{"formula": "Ce4NpS10", "sg": "I4/m, tetragonal", "xc": "r²SCAN", "abs(m_spin) on Np (SOC) [Bohr magnetons]": 2.78}
{"formula": "LuPtGa", "sg": "Pnma, orthorhombic", "xc": "r²SCAN", "imaginary part of the dielectric constant due to interband transitions at 3 eV": 12, "imaginary part of the dielectric constant due to interband transitions at 5 eV": 7.0}